First-principles data

AuPt3Ba2Sb4 (P-4m2)
functional: r2SCAN+rVV10
formation energy from the elements: -0.85 eV/atom

Zr2ScN3 (P-3m1)
functional: r2SCAN meta-GGA
C_abs/V of a small sphere in water (400–700 nm): 51 μm²/μm³
C_abs/V of a small sphere in water (700–1350 nm): 2.0 μm²/μm³

Ni4Ti11 (P4_2/mnm)
functional: r2SCAN meta-GGA
density of states at the Fermi energy: 0.86 per eV per atom

Nb5Pd (Cmmm)
functional: r2SCAN meta-GGA
elastic tensor component C11: 256 GPa
elastic tensor component C12: 146 GPa
elastic tensor component C13: 139 GPa
elastic tensor component C22: 284 GPa
elastic tensor component C23: 141 GPa
elastic tensor component C33: 277 GPa

Zn8Ag3Ca (P3m1)
functional: r2SCAN meta-GGA
resistivity × MFP, worst axis: 21.8 ×10⁻¹⁶ Ω m²

Cu6MoO8 (Pm-3)
functional: r2SCAN+U
magnetization M: 0.00 Bohr magnetons per atom

RuFe3Ta4 (P4/mmm)
functional: r2SCAN meta-GGA
elastic tensor component C11: 331 GPa
elastic tensor component C12: 172 GPa
elastic tensor component C13: 172 GPa
elastic tensor component C33: 336 GPa
elastic tensor component C44: 81.0 GPa
elastic tensor component C66: 78.4 GPa

C2H4LiN5O6 (C2/c)
functional: r2SCAN+rVV10
E(VB) − E(VB−1): 0.04 eV

Sn3Au4AgBa2 (P-4m2)
functional: r2SCAN meta-GGA
imaginary part of the dielectric constant due to interband transitions at 0.5 eV: 67
imaginary part of the dielectric constant due to interband transitions at 0.75 eV: 31
imaginary part of the dielectric constant due to interband transitions at 1 eV: 20
imaginary part of the dielectric constant due to interband transitions at 1.25 eV: 17
imaginary part of the dielectric constant due to interband transitions at 1.5 eV: 19
imaginary part of the dielectric constant due to interband transitions at 2 eV: 21

NbAgSe2 (P6_3/mmc)
functional: r2SCAN meta-GGA
C_abs/V of a small sphere in water (400–700 nm): 9.4 μm²/μm³
C_abs/V of a small sphere in water (700–1350 nm): 4.7 μm²/μm³

IrRbCs2O4 (I-4m2)
functional: r2SCAN meta-GGA
magnitude of the O quadrupole coupling constant: 1.48 MHz
O NQR frequency ν_NQR (highest line): 0.442 MHz

Zr5Si4 (P6_3/mcm)
functional: r2SCAN meta-GGA
shear modulus: 92.4 GPa
modulus of elasticity: 226 GPa
Poisson ratio: 0.22
D_calc: 5.71 g/cm^3
bulk modulus B: 135 GPa
universal elastic anisotropy index: 0.02
observed: Zr5Si4 (P41212): density 5.682 g/cm³ (X-ray)